First-principles data

compound; symmetry; system; method; remark; result
a-Ga-Zn-O (cation ratio Ga:Zn = 1:5); -; O atom (neighbours Ga at 1.83 Å (which has 4 O), Zn at 1.91 Å (4 O), Zn at 1.94 Å (4 O)), defect-free quenched configuration #5, spectral broadening 1 eV, measured ZnO peak used as the energy calibration standard; r2SCAN with a full core hole; "not checked against measurements; a learned potential made the glass"; "peak absorption cross section at the oxygen K edge (1st peak out of 3) 0.80 Mb; O K-edge XAS intensity at the top of peak 2 of 3 (as a cross section) 1.00 Mb; maximum cross-section of the 3rd of 3 peaks in the O K-edge absorption spectrum 0.52 Mb"
cubic Y2O3; Ia-3; interstitial H next to interstitial H, charge +1, spin 1/2, about C1 symmetry, nucleus: O with 4 Y at 2.21 to 2.33 Å, 2.55 Å from the atom with the most spin; r2SCAN on HSE06 geometries; this charge is never the stable one; "¹⁷O quadrupole coupling constant -0.84 MHz; Voronoi spin population of the atom 0.053 electrons"
reaction Ru(dmpd)2* → Ru(CH3C(CH)CHC(CH2)CH3)(dmpd)* + H* on Ru(10-15) precovered with 11.8 H per nm²; -; 1.69 nm² cell, dmpd: 2,4-dimethylpentadienyl; rev-vdW-DF2; "this method missed its lab check on clean surfaces' barriers; an adsorbed state may be short-lived"; reaction barrier measured from the adsorbed reactant 0.02 eV
N1 V2; No. 162; In solute, Δμ_i ≤ 0 and vacancy E_f ≥ 0 as the only bounds on the rich limits, no limits from other compounds; optB86b-vdW on r2SCAN geometries; not checked against measurements; "equilibrium interstitial diffusion activation energy Q in the V-rich limit, measured from its lowest-energy site 5.25 eV; equilibrium interstitial diffusion activation energy Q in the N-rich limit, measured from its lowest-energy site 6.89 eV"
gaseous MoCp(NH2)2; -; name: diamido(cyclopentadienyl)molybdenum; binary-encounter-Bethe (BEB) theory on G0W0 levels//ωB97X-D3(BJ); "not checked against measurements; a ground state's spin is unsure"; "total electron ionization cross section at 8 eV 0.359 Å²; total electron ionization cross section at 10 eV 1.51 Å²; total electron ionization cross section at 12 eV 3.29 Å²; total electron ionization cross section at 15 eV 6.31 Å²; total electron ionization cross section at 20 eV 11.6 Å²; total electron ionization cross section at 30 eV 18.7 Å²"
zinc-blende ZnS(110) slab bearing two intact H₂S, one SH and one H for every three surface Zn atoms; -; "band of the less bonded S-H stretch of hydrogen-bonded SH2 bonded to Zn (the higher in wavenumber of 2 such; one mode per cell) at the reacting site after the step S-H* + SiMe3(NMe2) → S-SiMe3* + HNMe2, cell area 1.2 nm²"; r2SCAN+rVV10; the product may have lower forms; "mean bond length ⟨r⟩ of the stretching bonds 1.356 Å; Cartesian harmonic force constant k coupling the two atoms along their bond 22.5 eV/Å²; hydrogen-bonding distance r(H···S) 2.53 Å"
bond scission in RuH₂(PF₃)₄* yielding RuH(PF₃)₄* + H* on Al-terminated RuAl(100) after adsorption of an additional 14.9 Al atoms nm⁻²; -; surface cell area 1.61 nm²; harmonic transition-state theory on RPBE//rev-vdW-DF2; "the layer is metastable; may be too fast, as any rise to the separated fragments isn't counted"; log10 γ at 300 °C, γ = reaction probability per gas-surface collision -10.3
initially bare Pd(111), after adsorbing 3.8 F per nm²; -; reaction F(g) → F(surface), 0.79 nm² cell; r2SCAN+rVV10; "this method missed its lab check; its electronic state is in doubt; r2SCAN+rVV10's magnetism here may be an artefact"; mean ΔE_rxn from zero up to this coverage -3.39 eV
aniline adsorbed on diamond(111), with one H on each top C atom; -; molecular adsorption, coverage 1.14 nm⁻²; rev-vdW-DF2//r2SCAN+rVV10; not checked against measurements; adsorption energy (negative if bound) -0.45 eV
protonolysis reaction TiI₄(g) + CH₃SH(g) → Ti(CH₃S)I₃(g) + HI(g); -; -; transition-state theory with Eckart tunneling on PBE0-D3(BJ)//ωB97X-D3(BJ); the same calculation in ωB97M-V missed its lab check on rates; "log₁₀[k_∞(100 °C)/(cm³ molec⁻¹ s⁻¹)] -21.8; log₁₀[k_∞(200 °C)/(cm³ molec⁻¹ s⁻¹)] -20.1; log₁₀[k_∞(300 °C)/(cm³ molec⁻¹ s⁻¹)] -18.9; log₁₀[k_∞(400 °C)/(cm³ molec⁻¹ s⁻¹)] -18.1"
reaction cyclo[C(CHCH2)CHCHCHCH]* → cyclo[C(CCH2)CHCHCHCH]* + H* on Ni-terminated δ-Ni2Si(100) (axes b < a < c) precovered with 15.3 Si per nm²; -; surface cell area 1.05 nm²; harmonic transition-state theory on RPBE//rev-vdW-DF2; the barrier may be too high, as the path starts above the reactants' lowest state; "log10 of the forward rate constant in s⁻¹ at 200 °C -5.0; log10 of the forward rate constant in s⁻¹ at 300 °C -1.8; log10 of the forward rate constant in s⁻¹ at 400 °C 0.4"
HfZrO4; Pc; F on O's site next to Ti on Hf's site, polar orthorhombic phase, Hf and Zr in alternate (001) planes, charge +2, spin 1/2, on the O site with 1 Hf and 2 Zr at a mean 2.11 Å, about C1 symmetry, nucleus: O with 1 Ti at 2.10 Å, 1 Hf at 2.16 Å, 1 O at 2.22 Å and 1 Zr at 2.36 Å, with the most spin; HSE06; -; "¹⁷O Fermi contact term -63.6 MHz; ¹⁷O dipolar hyperfine coupling T (A∥ = a_iso + 2T) -92.0 MHz; ¹⁷O quadrupole coupling constant -8.53 MHz; asymmetry parameter of the electric-field-gradient (EFG) tensor 0.14; Voronoi spin population of the atom 0.586 electrons; spin-up minus spin-down s occupation in the atom's PAW sphere 0.012 electrons"
amorphous multicomponent oxide with In, Ga and Zn cations in a mole ratio of 3:1:1; -; "O atom (bonded to 3 In; 3.83 Å from the defect) at an O vacancy holding one H (charge -1; as H on metal; the missing O was bonded to 2 In and 2 Zn; nearest metals Zn at 1.7 Å, In at 2.2 Å, Zn at 2.3 Å, In at 2.6 Å and Zn at 3.7 Å)"; HSE06 on r2SCAN geometries; "such values missed their lab check; a learned potential made the glass; it may ionize in a larger cell; metals trap two of the electrons, and in HSE06 such forms are almost never as stable as charge +1"; C_Q (e²qQ/h) of ¹⁷O 5.73 MHz
protonolysis reaction Ti(CH₃)Cl₃(g) + N₂H₄(g) → Ti(NH₂NH)Cl₃(g) + CH₄(g); -; -; transition-state theory with Eckart tunneling on ωB97M-V//ωB97X-D3(BJ); this method missed its lab check on rates; "log₁₀[k_∞(100 °C)/(cm³ molec⁻¹ s⁻¹)] -19.2; log₁₀[k_∞(200 °C)/(cm³ molec⁻¹ s⁻¹)] -18.4; log₁₀[k_∞(300 °C)/(cm³ molec⁻¹ s⁻¹)] -17.8; log₁₀[k_∞(400 °C)/(cm³ molec⁻¹ s⁻¹)] -17.4"
bare MgO(100); -; "surface Mg atom (bonded to 5 O, and to N of the adsorbate; 0.1 Å above the adsorbate-free surface's top heavy atom) beside intact adsorbed SiH3(NMe2), coverage 0.71 per nm²"; r2SCAN ΔSCF on r2SCAN+rVV10 geometries; "its lab check passed, but had no case like this; its calibration, in a metal, may not carry over"; E_B(Mg 2p3/2) (adsorbate-free surface E_vac = 0, calibrated to one experimental line) 53.77 eV
the second transition state in the aqueous cleavage of the Si-O bond of Si(OSiH3)F2-OSiH3 (a cluster model of SiO2) by F⁻; -; "6 further explicit waters, etchant at 1 mol/L, associative path; at this point: Si-O forms"; ωB97M-V/SMD//B3LYP-D4; -; "Wiberg bond index of the Si–O bond to the leaving group 0.66; intrinsic atomic orbital partial charge on the central silicon atom 1.97 e; intrinsic atomic orbital (IAO) charge of the departing oxygen -1.03 e; Wiberg bond index (WBI) for the incipient Si–O bond 0.07"
Ir1 Si1; No. 62; substrate-free layer, 1.26 nm thick, parallel to the (001) plane, slab of 16 atomic planes cleaved to leave Si 0.89 Å above the underlying Ir plane on each face, conduction along [010] at 300 K; r²SCAN; not checked against measurements; "ballistic electrical conductance per unit width with a rigid -0.2 eV shift of the Fermi level 10.1 G₀/nm; ballistic electrical conductance per unit width with a rigid -0.1 eV shift of the Fermi level 9.72 G₀/nm; ballistic electrical conductance per unit width with a rigid +0.1 eV shift of the Fermi level 11.8 G₀/nm; ballistic electrical conductance per unit width with a rigid +0.2 eV shift of the Fermi level 11.7 G₀/nm"
amorphous multicomponent oxide with In, Ga and Zn cations in a mole ratio of 1:3:6; -; "O atom (neighbours Ga at 1.85 Å (which has 4 O), Zn at 1.97 Å (3 O), Zn at 2.04 Å (5 O), Zn at 2.21 Å (4 O); 2.92 Å from the defect) at an O vacancy (charge 0; the missing O was bonded to 1 Ga and 3 Zn; nearest metals Ga at 1.6 Å, Zn at 1.6 Å, Zn at 2.1 Å, Zn at 2.4 Å and Ga at 3.4 Å), spectral broadening 1 eV, measured ZnO peak used as the energy calibration standard"; r2SCAN with a full core hole; "not checked against measurements; a learned potential made the glass"; "peak absorption cross section at the oxygen K edge (1st peak out of 4) 0.92 Mb; O K-edge XAS intensity at the top of peak 2 of 4 (as a cross section) 0.81 Mb; maximum cross-section of the 3rd of 4 peaks in the O K-edge absorption spectrum 0.56 Mb; photoabsorption cross-section σ at O K-edge peak 4 of 4 0.44 Mb"
a-InGaZnO₄ (cooling rate 3 K/ps); -; "Ga atom (with a share of the trapped electrons; neighbours O at 1.86, 1.91 and 1.95 Å; nearest metal Ga at 2.35 Å; 1.95 Å from the defect) at an O vacancy holding one H (charge -1; as H on metal; the missing O was bonded to 3 Ga; nearest metals Ga at 1.7 Å, Ga at 2.0 Å, Ga at 2.2 Å, Ga at 3.0 Å and Zn at 3.3 Å)"; r²SCAN; "not checked against measurements; a learned potential made the glass; metals trap two of the electrons, and in HSE06 such forms are almost never as stable as charge +1; without the cell's charged background, about 0.2 eV higher per unit of positive charge; with the core hole its sign may differ"; "ΔE_B(Ga 1s, initial state) with respect to the pristine-film Ga average 0.22 eV; Ga 1s binding energy shift in the initial-state approximation, relative to the same atom without the defect -0.10 eV"
(0001) face of bare cobalt; -; ordered monolayer of the sulfonic acid C10H5F17O3S (R-SO3H → RSO3* + ½ H2, R = 1H,1H,2H,2H-perfluorodecyl), 3.81 molecules/nm², 2 per cell; rev-vdW-DF2; "not checked against measurements; uncertain by about 0.2 μB"; spin moment change Δm_s of the FM slab on coating -0.1 μB per molecule
amorphous multicomponent oxide with In, Ga and Zn cations in a mole ratio of 1:2:1; -; "O atom (bonded to 2 Ga and 1 Zn; to 3 Ga and 1 Zn without the defect; 3.03 Å from the defect) at an O vacancy holding one H (charge +1; as H on metal; the missing O was bonded to 2 Ga and 1 Zn; nearest metals Ga at 1.6 Å, Zn at 2.6 Å, Ga at 2.7 Å, Ga at 2.9 Å and Ga at 3.1 Å)"; LAK on r2SCAN geometries; "such values missed their lab check; a learned potential made the glass"; C_Q (e²qQ/h) of ¹⁷O 4.83 MHz
quartz (SiO₂); No. 154; Ge_Si–Naᵢ pair, net magnetization 1 μB (q = 0), 0 μB (q = -1), metastable geometry for q = -1; DD-r2SCAN + one-dimensional multiphonon theory with HSE06 coupling; "one charge is never the lowest (negative U); such values missed their lab check badly, and real capture can be far faster"; direct multiphonon electron capture cross-section at 300 K, charge state 0 4.1e-16 cm²
amorphous In2O3; -; O atom (bonded to 4 In at 2.12 to 2.23 Å) (the lower in coupling of 2 such), defect-free, quenched sample 7; LAK on r2SCAN geometries; "such values missed their lab check; a learned potential made the glass"; C_Q (e²qQ/h) of ¹⁷O -1.63 MHz
shorted thin-film capacitor of wurtzite-structured ZnO(0001) with Ti-terminated TiC(111) as top and bottom electrodes; -; 8-cation-layer monodomain film, rock-salt TiC electrodes strained to match it; RPBE on r2SCAN+rVV10 geometries; "not checked against measurements; the electrode is strained by up to 5.7%; an interface reacted; sensitive to the k-mesh; a band edge is near the Fermi level in r2SCAN+rVV10, so carriers may spill into the film"; E_⊥ in the film (normal to the film plane, negative if opposing P) 8.0 MV/cm